Computed values

Ba₂MgF₆ (barium magnesium fluoride) (P3̄m1) by GGA-PBE → atomic volume 17 Å3/atom
InSbSe₃ (R3m), (0001)-plane biaxial strain: -0.75% by rVV10 (remark: without LO-TO splitting) → top zone-centre optical mode 195 cm⁻¹
dhcp copper, uniaxial [112̄0] strain of +0.5% by LDA (remark: without LO-TO splitting) → top zone-centre optical mode 275 cm⁻¹
W3MoSe5Te3 (P3m1), +3% shear strain between [11-20] and [0001] by rev-vdW-DF2 → elastic strain energy 1.108 meV per atom, τ 0.515 GPa
Ti4NbN5 (R-3m), -1.6% uniaxial strain along [0001] by GGA-PBEsol → mean lateral strain ε_lat 0.515 %
half-Heusler ScPtSb by PET-OMat-S (machine-learned potential) → lowest zone-centre optic mode frequency (negative when imaginary) 146.1 cm⁻¹
wurtzite cadmium selenide by SevenNet-l3i5 (machine-learned potential) (remark: without LO-TO splitting) → top zone-centre optical mode 171 cm⁻¹
Ru-Bi compound RuBi₂ (Pnnm) by LAK → atomic volume 26 Å3/atom
calcite-type cadmium carbonate by GGA-PBEsol → computed minimum vertical band gap 3.699 eV
cristobalite-type boron phosphate, (001)-plane biaxial strain: -1.6% by mBJ → average electron effective mass 0.67 m_e
Cd₂TiSnO₆ (cadmium titanium tin oxide) (R3), (0001)-plane biaxial strain: -2% by GGA-PBEsol → average electron effective mass 0.33 m_e
half-Heusler TaFeSb by GGA-PBE → atomic volume 18 Å3/atom
Fe-Mn compound Fe₃Mn (Pm3̄m) by GGA-PBEsol (remark: doubtful) → atomic volume 10 Å3/atom
Au-In compound AuIn (P4/mmm) by GGA-PBEsol → cell length a 3.715 Å, lattice parameter c 2.898 Å, crystallographic density Dx 12.95 g cm⁻³, mean nearest-neighbor separation 2.898 Å, closest interatomic contact involving gold 2.898 Å
W5MoN6 (P-6m2) by GGA-PBEsol (remark: doubtful: it includes the strain energy of another functional's geometry) → E_form -0.3 eV/atom
Ga₆PAs₃Sb₂ (P3m1) by r²SCAN → atomic volume 20 Å3/atom
Ba₂Mn₂OSe₂F₂ (I4/mmm), ferromagnetically ordered by PBE+U → largest local spin magnetic moment μ_spin 4.318 μ_B
L11 PtCu (R3̄m), under uniaxial strain of +2% in the [0001] direction, other dimensions fixed by MEAM (force field) → elastic strain energy 3.498 meV per atom, uniaxial tensile stress (negative in compression) 3.936 GPa
IrPt₇Si₈ (iridium platinum silicide) (Pm), (100)-plane biaxial strain: +3% by r²SCAN → maximum distance from Pt to its first-shell neighbors 3.053 Å, strain perpendicular to the (100) plane -2.340 %
Al₂GeSiO₇ (Cm) by MACE-MPA-0 (machine-learned potential) → lowest zone-centre optic mode frequency (negative when imaginary) 43.78 cm⁻¹
Ba2NbZrO6 (P4/mmm), -3% biaxial strain in the (100) plane by GGA-PBEsol (remark: doubtful) → elastic strain energy 33.08 meV per atom
TiTaO4 (Cmmm) by rSCAN → DOS within ~0.2 eV of EF 0.470 states/eV per atom, electron spin polarization in an energy window around EF 76.00 %, largest local spin magnetic moment μ_spin 0.574 μ_B
TaTiCN (R3m) by GGA-PBEsol → crystallographic density Dx 10.36 g cm⁻³, mean nearest-neighbor separation 2.149 Å, cell length a 3.064 Å, lattice parameter c 15.06 Å, average Ta-site bond length (6 nearest neighbors) 2.184 Å
W₃MoO₁₂ (tungsten molybdenum oxide) (I4mm), (001)-plane biaxial strain: -2% by GGA-PBEsol → cell length a 7.374 Å, lattice parameter c 8.047 Å, crystallographic density Dx 6.372 g cm⁻³, mean nearest-neighbor separation 1.807 Å, distance from oxygen to the closest atom in its first coordination shell 1.722 Å, maximum distance from O to its first-shell neighbors 1.880 Å